DFT results

When La2NiPdO6 (C2/m) is calculated with r²SCAN+U (remark: elastically unstable), the elastic constant (C44) is 47.9 GPa, the elastic constant (C55) is 79.9 GPa, the elastic constant (C66) is 18.8 GPa, the elastic constant (C15) is -9.6 GPa, the elastic constant (C25) is -25.8 GPa and the elastic constant (C35) is -14.8 GPa.

When Ba2CdO2I2 (C2/m, no. 12) is calculated with r²SCAN, the r2SCAN gap without the coupling is 3.88 eV.

We ran r²SCAN on ordered LaCu2Ge1.5Si0.5 (P-4m2, no. 115) and found that its mean Bader basin volume (La) is 21.2 Å³, its mean Bader basin volume (Cu) is 14.8 Å³, its mean Bader basin volume (Ge) is 19.6 Å³ and its mean Bader basin volume (Si) is 18.0 Å³.

We ran r²SCAN on LaAuGa5 (P4/mmm) and found that its permittivity at 633 nm (ε1) is -11 and its permittivity at 633 nm (ε2) is 32.

We ran r²SCAN on CaPd2P2 (I4/mmm, no. 139) and found that its plasma frequency is 5.10 eV, its rms Fermi velocity is 6.91 ×10⁵ m/s, its resistivity times mean free path is 13.2 ×10⁻¹⁶ Ω m², its lowest plasma frequency is 4.47 eV, its highest plasma frequency is 6.17 eV and its resistivity times mean free path along best axis is 9.64 ×10⁻¹⁶ Ω m².

When TlCuSbTe3 (P21/m) is calculated with r²SCAN+rVV10, the states at the Fermi level is 0.37 per eV per atom.

We ran r²SCAN+rVV10 on NaCd2AlSe4 (I-42m) and found that its electron density of states mass is 0.17 m_e, its effective density of conduction states at 300 K is 1.8e+18 per cm³, its distance to the next conduction band is 1.64 eV, its hole mass is 0.86 m_e, its hole density of states mass is 1.7 m_e and its effective density of valence states at 300 K is 5.5e+19 per cm³.

We ran r²SCAN on Y5In2Bi (I4/mcm, no. 140) and found that its mean Bader charge (Y) is 1.31 e, its mean Bader charge (In) is -2.08 e and its mean Bader charge (Bi) is -2.09 e.

When EuGeRuO6 (P312, no. 149) is calculated with r²SCAN shifted to the HSE06 gap, the refractive index at long wavelengths is 2.34, the electronic permittivity is 5.46, the refractive index at 589 nm is 2.61, the birefringence at long wavelengths is 0.127, the birefringence at 589 nm is 0.294 and the onset of direct absorption at 1 per μm is 2.54 eV.

When Pd3Au2Ga2 (C2/m, no. 12) is calculated with r²SCAN, the states at Fermi level with spin-orbit coupling is 0.34 per eV per atom.

When LaCuO3 (Pbcm, no. 57) is calculated with r²SCAN, the mean Bader charge (La) is 2.19 e, the mean Bader charge (Cu) is 1.24 e and the mean Bader charge (O) is -1.14 e.

When Rb2NaTlBr6 (P21/c) is calculated with r²SCAN+rVV10, the field gradient Vzz (Rb) is 1.17 ×10²¹ V/m², the field gradient's asymmetry (Rb) is 0.91, the quadrupole coupling size (Rb) is 3.77 MHz, the highest NQR line (Rb) is 2.13 MHz, the field gradient Vzz (Na) is -0.147 ×10²¹ V/m² and the field gradient's asymmetry (Na) is 0.66.

When Sc3Zn8 (Immm, no. 71) is calculated with r²SCAN, the width of hyperbolic range is 0.00 eV and the mean interband ε2 from 800 to 2500 nm is 35.

When MgZn2-type DyOs2 is calculated with r²SCAN, the permittivity at 633 nm (ε1) is -2.2 and the permittivity at 633 nm (ε2) is 37.

We ran r²SCAN on CaAl2O(BO3)2 (R32) and found that its gap slope with pressure is 31.5 meV/GPa, its calculated gap slope with log volume is -3.36 eV, its calculated least direct gap slope with log volume is -3.45 eV and its hydrostatic bulk modulus is 107 GPa.

We ran r²SCAN on Cu8Sb (I4/mmm) and found that its permittivity at 633 nm (ε1) is -13 and its permittivity at 633 nm (ε2) is 10.